Computed values

- MnZn4O5 in No. 8: r2SCAN+U volume 12.1 Å³/atom
- MgSc2La6 in No. 12: r²SCAN states at the Fermi level per eV per atom of its element (La 5d) 1.17, states at the Fermi level per eV per atom of its element (La 4f) 0.12, states at the Fermi level per eV per atom of its element (Sc 3d) 1.10
- CoZnSb in Pnma: r²SCAN resistivity times mean free path along worst axis 48.5 ×10⁻¹⁶ Ω m²
- Gd3Ru4Si12 in Cmce: r²SCAN formation energy -0.64 eV/atom
- VSb4O12 in P1: r2SCAN+U sizes of spin moments (with spin-orbit coupling, V) 0.78 μB, net spin moment (with spin-orbit coupling) 1.00 μB per formula unit
- Pt2LaGe3 in No. 139: r²SCAN interband ε2 (0.5 eV) 37, interband ε2 (0.75 eV) 30, interband ε2 (1 eV) 34, interband ε2 (1.25 eV) 21, interband ε2 (1.5 eV) 15, interband ε2 (2 eV) 15
- GaZnLa2 in No. 123: r²SCAN electrons per atom (filled shells, La 5d) 2.4, band centre from the Fermi level (filled shells, La 5d) -1.63 eV, electrons per atom (filled shells, La 4f) 0.2, band centre from the Fermi level (filled shells, La 4f) -0.89 eV, electrons per atom (filled shells, Zn 3d) 9.9, band centre from the Fermi level (filled shells, Zn 3d) -7.17 eV
- Mg3ZnGa3 in C2/m: r²SCAN plasma frequency 5.30 eV, rms Fermi velocity 8.53 ×10⁵ m/s, resistivity times mean free path 15.9 ×10⁻¹⁶ Ω m², lowest plasma frequency 4.25 eV, highest plasma frequency 6.35 eV, resistivity times mean free path along best axis 11.9 ×10⁻¹⁶ Ω m²
- GaLaTeO6 in No. 163: r²SCAN electrons per atom (filled shells, Ga 4p) 0.7, band centre from the valence band top (filled shells, Ga 4p) -3.26 eV, electrons per atom (filled shells, Te 5s) 0.7, band centre from the valence band top (filled shells, Te 5s) -8.72 eV, electrons per atom (filled shells, Te 5p) 1.2, band centre from the valence band top (filled shells, Te 5p) -4.75 eV
- Sn3MgBa4O12 in No. 229: r²SCAN volume 14.2 Å³/atom
- AuNa2KS2 in No. 58: r2SCAN+rVV10 formation energy -1.03 eV/atom
- La2Ni3Si2 in P21/c: r²SCAN mean Bader charge (La) 1.44 e, mean Bader charge (Ni) -0.69 e, mean Bader charge (Si) -0.41 e
- Al6Ga2Ag3 in No. 166: r²SCAN colour CIELAB (L*) 94, colour CIELAB (a*) 0.00, colour CIELAB (b*) 0.00, colour CIELAB (C*) 0.00
- Na2Pd2NpS4 in C2/m: r²SCAN formation energy -1.15 eV/atom
- Pt4Ni2Mo3 in No. 12: r²SCAN states at the Fermi level per eV per atom of its element (Mo 4d) 1.14, states at the Fermi level per eV per atom of its element (Ni 3d) 0.81, states at the Fermi level per eV per atom of its element (Pt 5d) 0.43
- Sc6Pd5Au in Cmmm: r²SCAN electrons per atom (filled shells, Sc 3d) 1.8, band centre from the Fermi level (filled shells, Sc 3d) -2.42 eV, electrons per atom (filled shells, Pd 4d) 9.3, band centre from the Fermi level (filled shells, Pd 4d) -3.65 eV, electrons per atom (filled shells, Au 5d) 9.6, band centre from the Fermi level (filled shells, Au 5d) -5.56 eV